DFT results

Formula	Symmetry	Theory	Magnetic moment per atom [Bohr magnetons per atom]
Cs4TaIn5P8	I222	r2SCAN+rVV10	0.00